First-principles data

Within SevenNet-l3i5 (machine-learned potential), the (101) surface of Hf3Mn2Pd [P4/mmm] (9.0 Å film) is found to have a surface energy of 1.65 J/m2. Within r²SCAN, an Ir-for-Co substitution (Ir$_\text{Co}$) (8-fold site) in Fe$_{2}$Co$_{3}$ [I4/mmm, no. 139] (1/15 substitution) is found to have a density of states within about 0.4 eV of the Fermi level of 0.466 states/eV per atom, a spin polarisation near the Fermi level of -38.99 %, a net spin moment of the cell of 55.95 μB and a largest spin moment on one atom of 3.068 μB. Within MACE-MPA-0 (machine-learned potential), a Mn-for-Mg substitution (Mn$_\text{Mg}$) in Mg$_{4}$Rh$_{7}$As$_{6}$ [Im-3m, no. 229] (1/8 substitution) is found to have a substitution energy of 1.20 eV. Within r²SCAN, the ScCo$_{4}$Sn$_{2}$Ge$_{4}$ (001) surface [I-42m, no. 121] (12.4-Å-thick slab) is found to have a mean distance to the nearest neighbour of 2.374 Å, a distance between the film's outermost nuclei of 12.15 Å and a shortest distance between two atoms of 2.242 Å.